compound	symmetry	method	calculated band gap [eV]	lab value
Ba4Ga2O7	P21/c	HSE06	5.04	-
orthorhombic GaTeI	Pnma	HSE06	2.32	-
trigonal Sb2Te3	P-3c1	HSE06	0.75	Sb2Te3 (R-3m): band gap = 0.3 eV (300 K)
monoclinic Sr12CoMo11O48	C2	r²SCAN+U	0.86	-